## GeS₂ (010) surface (space group Fdd2), 20.7 Å film
PBEsol+D3(BJ) results
E_vac − E_CBM: 4.60 eV

## CdLiCsO₂ (010) surface (space group P1̄), 5.6 Å film
BLYP+D3(BJ) results
E_vac − E_CBM: 1.59 eV

## SnO₂ (space group P3̄m1), freestanding sheet, 1 layer
rev-vdW-DF2 results
E_vac − E_CBM: 6.00 eV
expt.: SnO2 (P42/mnm): electron affinity 4.8 eV

## Bi₂SrO₄ (space group R3̄m), freestanding sheet, 1 layer
rVV10 results
E_vac − E_CBM: 1.87 eV

## SnSeTe (110) surface (space group C2/m), 3.8 Å film
HSE12s+SOC results
remark: doubtful: this k-mesh is coarse for a metal
E_vac − E_CBM: 4.51 eV

## Pb8S4TeSe3, sheet
DFT-LDA results
remark: doubtful
E_vac − E_CBM: 3.37 eV

## Hg₃BeTe₄ (100) surface (space group I4̄2m), 9.4 Å film
TASK results
E_vac − E_CBM: 4.60 eV

## Cu2GeSTe2 (space group Imm2), (100) surface, 4.2 Å film
DFT (PBEsol) results
E_vac − E_CBM: 4.01 eV

## hexagonal La₂O₃ (101̄1) surface (space group P3̄m1), 5.9 Å film
HSE06 hybrid DFT results
E_vac − E_CBM: 0.99 eV
expt.: La2O3 (P-3m1): electron affinity 1.9 eV

## Zn2Ge3O8 (space group C2/m), (100) surface, 4.8 Å film
r2SCAN meta-GGA results
E_vac − E_CBM: 3.09 eV

## Mg2Ga2S2Se3, sheet
r2SCAN meta-GGA results
E_vac − E_CBM: 3.81 eV

## In₂NAs (110) surface (space group Pmc2₁), 13.5 Å film
r²SCAN+SOC results
E_vac − E_CBM: 4.67 eV